Calculated properties

Within r²SCAN, Lu2OSeF2 (R-3m) (-1% biaxial strain in the (11-20) plane) (remark: without LO-TO splitting) is found to have a highest zone-center phonon of 554 cm-1.
Within HSE06, Zn₂Ge₂P₃Sb (C2, monoclinic) (-3.6% axial strain along [010] at fixed cross-section) (remark: without LO-TO splitting) is found to have a highest zone-center phonon of 398 cm-1.
Within PBEsol, Cd₃PBrI₂ (Pm, monoclinic) (remark: without LO-TO splitting) is found to have a highest zone-center phonon of 348 cm-1.
La₂W₄SiGe₃C₂ (I4mm, tetragonal) (uniaxial [110] strain of -1.6%) was studied in PBEsol (remark: without LO-TO splitting), where its highest zone-center phonon equals 803 cm-1.
Within r²SCAN, Cd₂Zn₃S₄Se (I-4m2, tetragonal) (remark: without LO-TO splitting) is found to have a highest zone-center phonon of 316 cm-1.
Within PET-OMat-S (machine-learned potential), KNiF₂Cl₂ (P4/mmm, tetragonal) (lattice parameters set to KTiF₂Cl₂ values) (remark: without LO-TO splitting) is found to have a highest zone-center phonon of 412 cm-1.
Cd₄SSe₂Te (P-4m2, tetragonal) was studied in WC (remark: without LO-TO splitting), where its highest zone-center phonon equals 256 cm-1.
Al4PN2Sb (P-4m2) was studied in HSE06 (remark: without LO-TO splitting), where its highest zone-center phonon equals 646 cm-1.
Within HISS, beta-Ag₂CdI₄ (I-42m, tetragonal) ((100)-plane biaxial strain: +1.2%) (remark: without LO-TO splitting) is found to have a highest zone-center phonon of 143 cm-1.
W₂Ta₃ (C2/m, monoclinic) was studied in HISS (remark: without LO-TO splitting), where its highest zone-center phonon equals 188 cm-1.
Within PBEsol, YAlN₂ (P3m1, trigonal) ((10-10)-plane biaxial strain: -1.5%) (remark: without LO-TO splitting) is found to have a highest zone-center phonon of 715 cm-1.
HfV₃P₂ (I4mm, tetragonal) was studied in PBEsol (remark: without LO-TO splitting), where its highest zone-center phonon equals 425 cm-1.
NaGaSnS₄ (I-4, tetragonal) was studied in PET-OMAD-S (machine-learned potential) (remark: without LO-TO splitting), where its highest zone-center phonon equals 359 cm-1.
Within PBEsol, CoNiW₂P₄ (P-3m1, trigonal) (remark: without LO-TO splitting) is found to have a highest zone-center phonon of 401 cm-1.
Al2TeSe (R3m) was studied in rev-vdW-DF2 (remark: without LO-TO splitting), where its highest zone-center phonon equals 435 cm-1.
L12 CrPd₃ (Pm-3m, cubic) was studied in MACE-MPA-0 (machine-learned potential) (remark: not the ground state; without LO-TO splitting), where its highest zone-center phonon equals 204 cm-1.
Within PET-OMat-S (machine-learned potential), Be2Zn (Fd-3m) (remark: without LO-TO splitting) is found to have a highest zone-center phonon of 754 cm-1.
Within B1WC, LaOF (F-43m, cubic) (remark: without LO-TO splitting) is found to have a highest zone-center phonon of 368 cm-1.
Within PET-OMat-S (machine-learned potential), Sb₂AlP₂As (P-3m1, trigonal) (remark: without LO-TO splitting) is found to have a highest zone-center phonon of 258 cm-1.
Rb₂MgCl₂Br₂ (I4/mmm, tetragonal) was studied in MACE-MPA-0 (machine-learned potential) (remark: without LO-TO splitting), where its highest zone-center phonon equals 218 cm-1.
Within r²SCAN, TaW₄ (R-3m, rhombohedral) ((11-20)-plane biaxial strain: -1%) (remark: without LO-TO splitting) is found to have a highest zone-center phonon of 209 cm-1.
Within MACE-MPA-0 (machine-learned potential), KLiSO₄ (F-43m, cubic) (remark: without LO-TO splitting) is found to have a highest zone-center phonon of 1082 cm-1.
Sc₃CoIn₂ (P4/mmm, tetragonal) ((110)-plane biaxial strain: -2.4%) was studied in PET-OMat-S (machine-learned potential) (remark: without LO-TO splitting), where its highest zone-center phonon equals 279 cm-1.
Within PET-OMat-S (machine-learned potential), Cs2CaZn2Se3S (Cm) (remark: without LO-TO splitting) is found to have a highest zone-center phonon of 242 cm-1.